Computed values

| Crystal | Space group | Case | Theory | Remark | E<sub>surf</sub> [J/m²] |
|---|---|---|---|---|---|
| ordered In<sub>0.5</sub>Ga<sub>0.5</sub>P | Cm | (0 1 0) slab, 6.0 Å slab | PBEsol+D3(BJ) | doubtful: it includes the strain energy of another functional's geometry | 1.06 |
| MnTa<sub>2</sub>W | Fm-3m | (1 1 0) slab, 8.8 Å slab | PBEsol | - | 3.12 |
| La<sub>5</sub>NS<sub>4</sub> | R-3m | (11-20) slab, 6.0 Å slab | r2SCAN | - | 1.10 |
| Pt<sub>5</sub>ScZn<sub>4</sub> | P4/mmm | (1 1 0) slab, 6.1 Å slab | PET-OMAD-S (machine-learned potential) | - | 1.53 |
| H<sub>6</sub>PtRb<sub>2</sub> | Fm-3m | (1 1 0) slab, 6.0 Å slab | r2SCAN | - | 0.21 |
| MgCu2SiSe3Te | Cm | (010) surface, 8.2 Å film | PET-OMat-S (machine-learned potential) | - | 0.41 |
| lithium chloride (LiCl) | P4<sub>2</sub>/mnm | (1 1 0) slab, 11.6 Å slab | HSE06 | - | 0.52 |
| SrGaAlS4 | P4/nbm | (100) surface, 11.0 Å film | LAK | doubtful: it includes the strain energy of another functional's geometry | 0.33 |
| F<sub>6</sub>MgPd | R-3 | (10-10) slab, 7.2 Å slab | r2SCAN+D3(BJ)-ATM | - | 1.43 |
| triclinic copper tungstate | - | (1 1 0) slab, 10.3 Å slab | LDA | not the ground state; doubtful: it includes the strain energy of another functional's geometry | 1.14 |
| Ag<sub>2</sub>Al<sub>3</sub> | R-3m | (10-11) slab, 10.2 Å slab | PET-MAD-S 1.6 (machine-learned potential) | - | 1.10 |
| CaGa<sub>2</sub>Ni<sub>2</sub> | I4/mmm | (1 0 0) slab, 4.1 Å slab | HSE06 | doubtful: it includes the strain energy of another functional's geometry | 1.11 |
| Au<sub>8</sub>Cu<sub>2</sub>Mn | C2/m | (0 0 1) slab, 12.1 Å slab | r2SCAN | - | 1.14 |
| CoMoRu<sub>2</sub> | P-6m2 | (11-20) slab, 6.7 Å slab | PBEsol | - | 2.96 |
| MnCo2Al | Fm-3m | (110) surface, 9.9 Å film | LDA | doubtful: it includes the strain energy of another functional's geometry | 2.87 |
| NiBaO2 | Cmcm, No. 63 | (100) surface plane, 8.4 Å thick film | PET-MAD-S 1.6 (machine-learned potential) | - | 1.40 |